DFT results

| Formula | Space group | Case | Functional | Remark | Result |
|---|---|---|---|---|---|
| FeB-type HfSi | Pnma | (100) surface, 10.4 Å film | PW91 | - | density of states within about 0.2 eV of the Fermi level 0.506 states/eV per atom |
| Ir3Rh | C2/m | (010) surface, 8.1 Å film | r²SCAN | - | density of states within about 0.2 eV of the Fermi level 1.226 states/eV per atom |
| NbIrGe | Pnma | (010) surface, 3.9 Å film | GGA-PBE | - | density of states within about 0.2 eV of the Fermi level 0.904 states/eV per atom |
| NbSiAs | P4/nmm | - | r²SCAN+D3(BJ)-ATM | - | density of states within about 0.2 eV of the Fermi level 0.184 states/eV per atom |
| rock-salt TiC | Fm-3m | (001) surface, 8.7 Å film | LDA | - | density of states within about 0.2 eV of the Fermi level 0.158 states/eV per atom |
| NiSn | Pnma | (001) surface, 8.7 Å film | r²SCAN+rVV10 | - | density of states within about 0.2 eV of the Fermi level 0.629 states/eV per atom |
| RuIr | P-3m1 | (10-10) surface, 9.4 Å film | GGA-PBE | - | density of states within about 0.2 eV of the Fermi level 1.329 states/eV per atom |
| Mo | - | (110) surface, 17.9 Å film | PBE+rVV10L | - | density of states within about 0.2 eV of the Fermi level 0.780 states/eV per atom |
| ordered PtGe0.5Si0.5 | Pmc21 | - | GGA-PBEsol | - | density of states within about 0.2 eV of the Fermi level 0.231 states/eV per atom |
| AsP | - | thin film exposing the (11-20) face, about 9 Å thick, with Si for the outermost As | GGA-PBE | - | density of states within about 0.2 eV of the Fermi level 0.524 states/eV per atom |
| Fe5Ni | Cmmm | - | AM05 | - | density of states within about 0.2 eV of the Fermi level 1.042 states/eV per atom; spin polarisation near the Fermi level 13.58 %; largest spin moment on one atom 2.342 μB |
| ZrNbC2 | R-3m | - | r²SCAN | - | density of states within about 0.2 eV of the Fermi level 0.307 states/eV per atom; mean Fermi velocity 6.577 10⁵ m/s |
| L10 NiFe | - | (101) surface, 12.1 Å film | GGA-PBEsol | - | density of states within about 0.2 eV of the Fermi level 0.811 states/eV per atom; spin polarisation near the Fermi level -51.48 %; largest spin moment on one atom 2.739 μB |
| RuNi7Si4 | C2/m | (100) surface, 10.1 Å film | GGA-PBEsol | - | density of states within about 0.2 eV of the Fermi level 0.614 states/eV per atom |
| AlCu | P-6m2 | (11-20) surface, 4.1 Å film | GGA-PBEsol | - | density of states within about 0.2 eV of the Fermi level 0.437 states/eV per atom |
| CaTiO2Te | P3m1 | - | GGA-PBEsol | - | density of states within about 0.2 eV of the Fermi level 0.262 states/eV per atom |
| B20 MnSi | - | (001) surface, 6.7 Å film | AM05 | - | density of states within about 0.2 eV of the Fermi level 0.619 states/eV per atom; spin polarisation near the Fermi level -35.94 %; largest spin moment on one atom 2.834 μB |
| GeSi4C | Imm2 | (010) surface, 7.3 Å film | GGA-PBE | - | density of states within about 0.2 eV of the Fermi level 0.194 states/eV per atom |
| Pb3Sn | P63/mmc | (0001) surface, 14.1 Å film | r²SCAN | - | density of states within about 0.2 eV of the Fermi level 0.697 states/eV per atom |
| TaNi3 | Pmmn | (100) surface, 10.6 Å film | GGA-PBEsol | - | density of states within about 0.2 eV of the Fermi level 0.600 states/eV per atom |
| PtPdGeSi | Pmn21 | (100) surface, 3.6 Å film | r²SCAN+rVV10 | - | density of states within about 0.2 eV of the Fermi level 0.594 states/eV per atom |
| Pt | - | (111) surface, 15.9 Å film | GGA-PBE | - | density of states within about 0.2 eV of the Fermi level 1.868 states/eV per atom |
| ScVSi4 | F222 | - | GGA-PBE | - | density of states within about 0.2 eV of the Fermi level 0.436 states/eV per atom |
| LaMgSi | I41md | - | GGA-PBEsol | - | density of states within about 0.2 eV of the Fermi level 0.814 states/eV per atom |
| ZrTiN2 | R-3m | (10-10) surface, 5.4 Å film | GGA-PBEsol | - | density of states within about 0.2 eV of the Fermi level 0.558 states/eV per atom |
| Zr2CSn MAX phase | - | (11-20) surface, 6.7 Å film | GGA-PBE | - | density of states within about 0.2 eV of the Fermi level 0.671 states/eV per atom |
| MoAs2 | C2/m | (100) surface, 4.0 Å film | GGA-PBEsol | - | density of states within about 0.2 eV of the Fermi level 0.669 states/eV per atom |
| CoMoS2Se2 | Cm | sheet, 2 layers | r²SCAN+rVV10 | - | density of states within about 0.2 eV of the Fermi level 0.754 states/eV per atom |
| ordered Sn0.5Ge0.5Se2 | P2/m | - | LDA | doubtful | density of states within about 0.2 eV of the Fermi level 0.170 states/eV per atom |
| ZnAl2 | P-3m1 | (10-10) surface, 7.3 Å film | PBE+D3 | - | density of states within about 0.2 eV of the Fermi level 0.427 states/eV per atom |
| MoReSe4 | Cm | - | r²SCAN | - | density of states within about 0.2 eV of the Fermi level 0.395 states/eV per atom |
| TaNbCN | R3m | (11-20) surface, 6.3 Å film | GGA-PBEsol | - | density of states within about 0.2 eV of the Fermi level 0.553 states/eV per atom |